Calculated properties

| formula | space group | case | functional | remark | result |
|---|---|---|---|---|---|
| Cd3Hg2Zn2S7 | #160 | P_S (next to 3 Cd and 1 Hg), 14.3% P | optB88-vdW+U | doubtful | total magnetic moment per cell 0.102 μ_B; maximum atom-resolved spin moment 0.037 μ_B |
| In6AlP7 | R3m | neutral P vacancy (site 5 of 7), 42-atom cell | DFT-PBEsol | doubtful | total magnetic moment per cell 0.499 μ_B; maximum atom-resolved spin moment 0.052 μ_B |
| Hf2S2SeTe | #6 | In_Hf (next to 2 S, 2 Se and 2 Te), 1 in 8 | r2SCAN+D3(BJ) | - | unit-cell parameter a 6.430 Å; unit-cell parameter b 3.671 Å; unit-cell edge length c 6.541 Å; average nearest-neighbor distance at the 6-coordinate dopant site 2.781 Å; atomic volume change ΔΩ/Ω_0 1.116 % |
| Co4Hf2Si3Ge | #38 | - | N12 | - | formation enthalpy -0.9 eV/atom |
| Mg3Y2Co2 | P2/m | - | DFT-PBEsol | - | mean density of states in a window of roughly ±0.4 eV centred on E_F 0.853 states/eV per atom |
| CaCdI4 | C2/m | sheet, 1 layer | PET-OMAD-S+D3(BJ) (machine-learned potential) | - | formation enthalpy -1.3 eV/atom |
| (100) Ba2SnBi2 surface | #127 | 12.6 Å film | r2SCAN+SOC | doubtful: it includes the strain energy of another functional's geometry | surface energy σ 0.4 J m-2 |
| Hf4NiSi | P4/mcc | Cu substituting for Ni, 1 in 4 | r2SCAN+rVV10 | - | mean density of states in a window of roughly ±0.4 eV centred on E_F 0.897 states/eV per atom |
| ordered Sn0.3125Ge0.3125Si0.375 | #156 | neutral Sn_i, 48-atom cell | DFT-r2SCAN | - | displacement d_max of the most displaced host atom 2.953 Å |
| CdInPSe | #160 | - | DFT-PBEsol | - | calculated VBM–CBM gap 0.5 eV |
| Cu2TlInS4 | I-4 | Ti substituting for In, 1 in 4 | DFT-HSE06 | doubtful: it includes the strain energy of another functional's geometry | ΔE_sub -0.9 eV |
| CsKUBr6 | #216 | - | DFT-r2SCAN | doubtful | calculated VBM–CBM gap 0.0 eV |
| MoPd6Zn | #123 | neutral V_Mo, 32-atom cell, from the pure elements | GAM | doubtful: it includes the strain energy of another functional's geometry | defect formation enthalpy ΔH_f 0.7 eV |
| (100) W2Co3Pt4 surface | #12 | 12.1 Å film | HSEsol | - | calculated VBM–CBM gap 0.0 eV |
| (110) Pd5Ag2 surface | #15 | 9.0 Å film | vdW-DF3-opt1 | doubtful: it includes the strain energy of another functional's geometry | surface energy σ 1.8 J m-2 |
| (010) FeCo2B surface | #62 | 6.5 Å film | DFT-PBEsol | - | surface energy σ 3.3 J m-2 |
| La8P4S3 | #12 | neutral V_S (site 1 of 2), 30-atom cell | DFT (LDA) | - | mean density of states in a window of roughly ±0.4 eV centred on E_F 0.704 states/eV per atom |
| BeZnS2 | Cm | (11-20) surface, 3.6 Å film | MS1 | - | IP 6.8 eV |
| HfCu8In3 | #8 | Sn_In (next to 12 Cu, 3 Hf and 1 In), 1 in 9 | DFT-r2SCAN | - | mean density of states in a window of roughly ±0.4 eV centred on E_F 0.292 states/eV per atom |
| Hf2TaS4Se2 | #164 | Bi_S (site 2 of 2), 1 in 16 | r2SCAN+rVV10+SOC | - | mean density of states in a window of roughly ±0.4 eV centred on E_F 0.299 states/eV per atom |
| Cu7Zn | #225 | - | DFT (LDA) | - | mean density of states in a window of roughly ±0.4 eV centred on E_F 0.284 states/eV per atom |
| Bi3InSb2Te9 | - | Sn_Sb (site 2 of 2) in a sheet, 1 in 4 | DFT-r2SCAN | - | calculated largest energy gap near the Fermi level 0.576 eV; calculated energy separation between the highest filled and lowest empty states 0.000 eV |
| PdPt2Zn2O8 | C2 | - | DFT-r2SCAN | - | volume 12 Å³/atom |
| calcium metatantalate | #12 | neutral V_Ta, 36-atom cell | r2SCAN+rVV10 | - | total magnetic moment per cell 1 μ_B; maximum atom-resolved spin moment 0.470 μ_B |
| SrMg6Al2 | P4/mmm | neutral Mg vacancy (site 1 of 3), 72-atom cell | DFT-r2SCAN | - | mean density of states in a window of roughly ±0.4 eV centred on E_F 0.419 states/eV per atom |
| NbSe2IBr | P-1 | sheet, 1 layer | r2SCAN+rVV10 | - | cleavage energy E_cl 0.2 J m-2 |
| TiPtCoCu | #11 | - | DFT-r2SCAN | doubtful: the cell and its end members may not have kept one structure | ΔH_mix relative to TiPtCu2 (P21/m) and TiPtCo2 (P21/m) 77.84 meV/atom |
| IrPd7 | #225 | neutral V_Ir, 32-atom cell, Ir-rich | DFT-PBEsol | - | defect formation enthalpy ΔH_f 1.3 eV |
| ordered Hf0.6Ti0.4S2 | #12 | free-standing 2D crystal, 1 layer | rVV10 | - | calculated VBM–CBM gap 0.5 eV |
| rock-salt tantalum carbide | #225 | Ag_Ta, 1 in 27 | PET-OMat-S (machine-learned potential) | - | ΔE_sub 5.2 eV |
| TaIrO4 | C2/m | (001) surface, 12.7 Å film | r2SCAN+D3(BJ)-ATM | - | electron affinity (EA) 3.8 eV |
| Sr2Pt4AlGe3 | #115 | - | DFT-PBEsol | - | mean density of states in a window of roughly ±0.4 eV centred on E_F 0.546 states/eV per atom |